Calculated properties

| Formula | Symmetry | Case | Functional | Remark | Result |
|---|---|---|---|---|---|
| nitrogen dangling bond with three Ga neighbours plus an added F atom, near the interface of Si3N4 grown on the polar faces of GaN | - | N-face GaN(000-1)/Si3N4, interface no. 2, 1.0 Å on the GaN side | HISS | one site in one model; the site was built around H, so may be tight; a lower structure may be missing; the passivant doesn't stay bonded at the defect; the defect moves or rebonds away from this site; its depth differs with its charge; not checked against measurements | binding energy E_b referenced to an isolated F atom, positive for a bound state, with the defect charge unchanged at -1 2.45 eV; E_bind(F) (isolated-atom reference, exothermic positive, E_F at midgap of GaN) 2.45 eV; BE w.r.t. free F atom (positive = bound, E_F at GaN CB edge) 4.19 eV |
| N-decorated V_O near the interface between the (100) face of orthorhombic Hf0.5Zr0.5O2 and amorphous Al2O3 | - | 0.7 Å deep in a-Al2O3, measured from interface 1 | r²SCAN | one site in one model; a lower structure may be missing; the passivant doesn't stay bonded at the defect; not checked against measurements | binding energy (positive if bound) relative to a free N atom (Fermi level at the VBM of orthorhombic Hf0.5Zr0.5O2) 3.41 eV |
| gas-phase dissociative ionization e⁻ + TeCl(NHtBu) → Te(NHtBu) + Cl⁺ + 2 e⁻ | - | - | CCSD(T)//ωB97X-D3(BJ) | not checked against measurements | thermochemical threshold at 0 K 15.65 eV |
| As vacancy near the interface of Al2O3 on cation-terminated In0.5Ga0.5As(001) | - | 2.0 Å from interface 1 into the In0.5Ga0.5As, whose upper (001) face is cation-terminated and abuts Al2O3 | TASK | one site in one model; shallow levels aren't counted; includes a wider rearrangement of the stack | lowest-energy charge state with the Fermi level at the In0.5Ga0.5As valence band edge 1 e; lowest-energy charge state with the Fermi level at the In0.5Ga0.5As CBM -1 e |
| RuH2(PF3)4* → RuH(PF3)4* + H* on Al/Ru-terminated RuAl(110) | - | - | RPBE//rev-vdW-DF2 | this method puts whole depositions too far uphill; a pose with a barely broken bond is lower | ΔE_rxn (species adsorbed separately) -1.22 eV |
| zinc monoxide (ZnO) | - | S–vacancy complex (S_O–Va_O), total magnetic moment 1 μB for q = +1 and 0 μB for q = 0 | HSE06 | one charge is never the lowest (negative U) | (+1/0) donor level above the valence band 1.40 eV; donor ionization energy (+1/0) 1.15 eV |
| reaction Si(CH3)3(N(C(CH3)(NCH(CH3)2))(CH(CH3)2))* → Si(CH3)2(N(C(CH3)(NCH(CH3)2))(CH(CH3)2))* + CH3* on Co(0001) | - | - | rev-vdW-DF2 | - | Si–C distance in the transition state, breaking bond 2.09 Å; magnitude of the imaginary frequency at the transition state in the rigid-slab approximation 218 cm-1; transition-state net Bader charge of the adsorbate -0.55 e; ZPE difference between transition state and initial state -0.06 eV |
| hexagonal La2O3 | P-3m1 | Bi on La's site, charge +2, on the O site with 4 La at 2.37 to 2.45 Å, atom: O with 1 Bi at 2.21 Å and 5 La at 2.65 to 3.25 Å, 2.2 Å from the defect | PBEsol ΔSCF on r2SCAN geometries | such values missed their lab check | O 1s BE shift referenced to the same crystallographic site in the pristine host 0.83 eV; O 1s core-level binding energy shift relative to the average over O sites in the perfect crystal 0.57 eV |
| diffusion of the pair of substitutional As and a vacancy on Si sites along the Σ3 (111)[1-10] symmetric tilt grain boundary in diamond-cubic Si | - | charge 0 | DD-PBE0 | not checked against measurements | segregation energy with respect to the identical defect in bulk silicon (negative = favourable) -0.12 eV |
| gas-phase silylation Cu(iPr-amd) + SiH2Cl2 → Cu(SiHCl2) + HiPr-amd | - | HiPr-amd: N,N'-diisopropylacetamidine, iPr-amd: N,N'-diisopropylacetamidinate | ωB97M-V//ωB97X-D3(BJ) | - | Eckart tunneling correction factor for the highest transition state at 100 °C 1; Eckart tunneling correction factor for the highest transition state at 200 °C 1; Eckart tunneling correction factor for the highest transition state at 300 °C 1; Eckart tunneling correction factor for the highest transition state at 400 °C 1 |
| wet-etch step in which aqueous OH⁻ breaks the Si-Ge bond of the SiGe cluster model SiH2(GeH3)-GeH3 | - | 4 additional explicit water molecules, 1 M etchant, associative mechanism | ωB97M-V/C-PCM//B3LYP-D4 | this method missed its lab check; the change with temperature is unreliable; ωB97M-V's barriers for Ge and SiGe are far above those from measured etch rates | base-10 logarithm of the per-bond Eyring rate in s⁻¹ at 80 °C and an etchant concentration of 1 mol L⁻¹ 4.4 |
| gaseous InH3(CO) | - | name: carbonyltrihydridoindium | binary-encounter-Bethe (BEB) theory on G0W0 levels//ωB97X-D3(BJ) | this method missed its lab check | peak total electron-impact ionisation cross-section 8.48 Å² |
| Mo(N(CH3)2)4 adsorbed on Mo(321) precovered with 5.4 Al per nm² | - | supercell area of 1.67 nm² | optB88-vdW//rev-vdW-DF2 | the same calculation in rev-vdW-DF2 missed its lab check on clean surfaces; an adsorbed state may be short-lived; the clean surface was searched harder than the layer | adsorption energy penalty vs. the clean surface (positive = weaker binding) 1.51 eV |
| gaseous MoCl(NCMe) | - | name: (acetonitrile)chloromolybdenum | binary-encounter-Bethe (BEB) theory on G0W0 levels//ωB97X-D3(BJ) | not checked against measurements; a ground state's spin is unsure | peak total electron-impact ionisation cross-section 18.0 Å²; electron energy at the ionization cross section maximum 66 eV |
| reaction Ti(CH3)Cl3* → TiCl3* + CH3* on Si-terminated C54-TiSi2(111) precovered with 10.3 Cl per nm² | - | supercell area of 1.36 nm² | r2SCAN+rVV10//rev-vdW-DF2 | the same calculation in rev-vdW-DF2 missed its lab check on clean surfaces' barriers; the surface itself rearranges; the layer rearranges into a lower form than its reference; it may split as it lands; the layer has a lower arrangement that the search missed; counts from the reactant's rearranged layer; may include a further rebuilding of the surface | activation energy (E_a) relative to the adsorbed reactant state 1.18 eV |
| amorphous HfO2 on amorphous InGa3Zn2O8 | - | Hf atom (bonded to 6 O at 1.98 to 2.37 Å; 5.6 Å from the defect's centre; 1.3 Å into the amorphous HfO2 from the interface) at an O vacancy with added H (charge +3; 4.2 Å into the amorphous InGa3Zn2O8 from the interface) in a stack | r2SCAN ΔSCF on HSE06 geometries | atoms' shifts narrowly missed their lab check; one small model of the interface; includes a wider rearrangement of the stack; atoms move off their sites; the passivant doesn't stay bonded at the defect; the frozen core made Hf's shifts 21% too large in test molecules | Hf 4f binding energy shift relative to the average inside the defect-free amorphous HfO2 0.37 eV |
| monoclinic (P21/c) HfO2 with N on 1.56% of the anion sites and H on 1.56% of the anion sites | - | stress-free, Hf32O62NH cell | HSE06 on r2SCAN+rVV10 geometries | not checked against measurements | theoretical energy band gap (counting any defect levels) 5.38 eV |
| a-HfO2 (6.7 F/nm²) | - | C atom (in CHO2; bonded to H and 2 O) of reacted HCOOH (split into CHO2 (on Hf) and H (on O)), adsorbed at a surface density of 0.84 × 10¹⁴ per cm² | r2SCAN on r2SCAN+rVV10 geometries | one small patch, and a learned potential made the glass; the surface is metastable, as it has a lower form; other products may be lower; less sure, as electrons probably drifted into a level that the hole pulls down | QTAIM charge of C in the presence of the core hole, including the hole's charge 0.51 e; screening electrons gained by the adsorbate with the core hole (Bader count, which overstates charge transfer) 0.26 |
| polar orthorhombic (Pca21) HfO2 with Y on 12.5% of the cation sites and compensating vacancies on 3.12% of the O sites, with the dopants filling adjacent cation planes in turn, normal to the polar phase's b axis | - | stress-free, Hf28Y4O62 cell, uniform polarization reversal with oxygen crossing the cation planes, through Pbcm | PBEsol | not checked against measurements | polarization reversal barrier 163.5 meV per formula unit; relative energy of the reversed state (initial state = 0, dopants not redistributed) 16.3 meV per formula unit; P_s = ΔP/2 along the c axis 69.1 μC/cm2 |
| Al substituting for Si at the coincidence interface of Pnma NiSi(010) with Ta-terminated WC-type TaN(0001) | - | one impurity atom per 1.42 nm², near-coincidence match of 5:19 surface cells, in-plane rotation 7.4°, misfit accommodated by straining TaN 3.5% and -3% | r²SCAN | not checked against measurements; an idealized interface, with no sites tried inside the TaN; the host has moments that may be an artifact; the conductor would break within itself first | surface segregation energy from a substitutional site in bulk NiSi to the TaN fracture surface (negative if favorable) 0.19 eV |
| TiAl3 | I4/mmm | Cd migration by the vacancy mechanism, on Al's site, paired with a vacancy of Al | optB86b-vdW on r2SCAN geometries | not checked against measurements; an upper bound; activation energies built on it missed their lab check | migration energy in the (001) plane 0.88 eV; upper bound on the 3D migration barrier 1.43 eV; highest transition-state energy among the impurity hops, referenced to the ground-state impurity–vacancy complex 0.79 eV |
| 4H-carborundum | - | Ru at an interstitial site (Ru_i), 4H polytype, charge -1, spin 1/2, about C1 symmetry, nucleus: C with 3 Si at 1.76 to 1.95 Å and 1 Ru at 2.00 Å, 2.0 Å from the atom with the most spin | PBEsol on HSE06 geometries | - | ¹³C Fermi contact term a 28.5 MHz; axial component b of the carbon-13 hyperfine tensor (A∥ = a + 2b) 23.1 MHz; spin density integrated over the atom's Voronoi cell 0.257 electrons |
| monoclinic zirconium(IV) oxide | - | Ru atom occupying a Zr lattice site (Ru_Zr), charge -3, spin 1/2, about C1 symmetry, nucleus: Zr with 7 O at 2.01 to 2.30 Å and 1 Ru at 2.79 Å, 2.79 Å from the atom with the most spin | HSE06 | hardly checked against measurements for such a metal; this charge is never the stable one; the isotropic part is numerically unsure by about 3 MHz; the isotropic part lacks core polarization | ⁹¹Zr principal hyperfine coupling constant of smallest magnitude 0.27 MHz; ⁹¹Zr principal hyperfine coupling constant of intermediate magnitude 1.50 MHz; A(⁹¹Zr) principal value (largest in magnitude) 3.02 MHz |
| breaking of the silicon–silicon bond in Si(OH)3-Si(SiH3)2GeH3 (a molecular model of SiGe) by the F⁻ ion in water | - | 3 additional explicit water molecules, 1 M etchant, associative mechanism | ωB97M-V/C-PCM//B3LYP-D4 | this method missed its lab check | free energy of the product complex with respect to the isolated reactants at 25 °C -69.7 kJ mol⁻¹ |